Calculated properties

Within LDA+SOC, orthorhombic SnGe5 (Imm2, no. 44) (+1.5% (010) biaxial strain) is found to have an electronic density of states near the Fermi level (within about 0.2 eV) of 0.055 states/eV per atom.
Within DFT-PBEsol, trigonal ordered Sn0.25Si0.25Ge0.5 (P3m1, no. 156) (at 3 GPa) is found to have an electronic density of states near the Fermi level (within about 0.2 eV) of 0.116 states/eV per atom.
monoclinic TaTi3CN (Cm, no. 8) was studied in OFR2, where its electronic density of states near the Fermi level (within about 0.2 eV) equals 0.736 states/eV per atom.
Within LDA (VWN), rhombohedral MnFe2Ni (R-3m, no. 166) (remark: doubtful) is found to have an electronic density of states near the Fermi level (within about 0.2 eV) of 1.427 states/eV per atom, an average vF of 2.461 10⁵ m/s, a spin polarization near EF of -11.81 % and a maximum site-projected spin moment of 2.255 μB.
trigonal Ca3Au2 (P-3m1, no. 164) was studied in DFT-PBEsol, where its electronic density of states near the Fermi level (within about 0.2 eV) equals 0.759 states/eV per atom, its Hill-averaged shear modulus GH equals 15.70 GPa, its E_VRH equals 41.85 GPa, its elastic constant C11 equals 61.51 GPa, its elastic constant C12 equals 31.61 GPa and its elastic constant C13 equals 32.83 GPa.
orthorhombic La2PtCu (Amm2, no. 38) was studied in mBEEF, where its electronic density of states near the Fermi level (within about 0.2 eV) equals 0.867 states/eV per atom and its average vF equals 3.869 10⁵ m/s.
trigonal ReMoS3Te (P3m1, no. 156) was studied in rVV10, where its electronic density of states near the Fermi level (within about 0.2 eV) equals 0.409 states/eV per atom, its Hill-averaged shear modulus GH equals 30.04 GPa, its E_VRH equals 75.80 GPa, its elastic constant C11 equals 164.8 GPa, its elastic constant C12 equals 34.35 GPa and its elastic constant C13 equals 20.92 GPa.
Within r²SCAN+SOC, rhombohedral LaCuO3 (R-3c, no. 167) is found to have an electronic density of states near the Fermi level (within about 0.2 eV) of 0.256 states/eV per atom.